Simulation summary

## Sn3PbSi2 (Imm2)
r²SCAN results
d_max from Pb to its first coordination shell: 2.855 angstrom

## Pb3SnS4 (Amm2)
r2SCAN+rVV10 results
d_max from Pb to its first coordination shell: 2.987 angstrom

## Ag2CdPbS2Se2 (Fmm2)
r²SCAN results
d_max from Pb to its first coordination shell: 2.661 angstrom

## Pb3CdSSe3 (Imm2)
r2SCAN+rVV10 results
d_max from Pb to its first coordination shell: 3.038 angstrom

## Pb2O3 (P21/c), at 12 GPa
r²SCAN results
d_max from Pb to its first coordination shell: 2.803 angstrom
(V − V0)/V0: -10.07 %

## Pb2Cd2S3Te (Pm), +1.5% axial strain in the [010] direction
r²SCAN results
d_max from Pb to its first coordination shell: 3.101 angstrom
mean strain normal to the load axis: -0.459 %

## Pb3SnS2Se2 (Cmmm)
r²SCAN results
d_max from Pb to its first coordination shell: 3.058 angstrom

## Mg2SnPbS2Se2 (Cm), +1% axial strain in the [001] direction
r²SCAN results
d_max from Pb to its first coordination shell: 3.257 angstrom
mean strain normal to the load axis: -0.271 %